{"formula": "hydroxylated monoclinic HfO2(-111), with 2.3 terminal OH and 2.3 bridging OH per nm²", "case": "O atom (in C3H7AlO; bonded to C and Al, and to Hf of the surface) of the adsorbed product of the step O-H* + O-AlMe(OiPr)* → (O)2Al(OiPr)* + CH4 (earlier: AlMe2(OiPr) monomer binds at O-H and loses Me as CH4), coverage 0.76 per nm²", "xc": "HSE06 ΔSCF on r²SCAN+rVV10 geometries", "remark": "its lab check passed, but had no case like this; the product may have lower forms", "O 1s BE (vs. E_vac of the adsorbate-free surface, one-point calibration to experiment) [eV]": 536.66, "ΔBE(O 1s) vs. the substrate peak [eV]": 1.47}